{"formula": "GaGeV8S16", "sg": "P-4m2", "xc": "r2SCAN meta-GGA", "basal-plane hole effective mass [m₀]": 3.9, "hole effective mass along the c axis [m₀]": 9.2}
{"formula": "Sr2AlSbSe5", "sg": "Cmc21", "xc": "r²SCAN+rVV10", "hole eff. mass (a direction) [m₀]": 0.40, "hole effective mass along the c axis [m₀]": 0.69, "hole mass along the b-axis [m₀]": 1.8}
{"formula": "SrZnS2", "sg": "Pnma", "xc": "r2SCAN meta-GGA", "hole eff. mass (a direction) [m₀]": 1.1, "hole effective mass along the c axis [m₀]": 6.6, "hole mass along the b-axis [m₀]": 12}
{"formula": "CaSn4Se5", "sg": "Immm", "xc": "r²SCAN+rVV10", "hole mass along the b-axis [m₀]": 0.063, "hole eff. mass (a direction) [m₀]": 0.15, "hole effective mass along the c axis [m₀]": 0.22}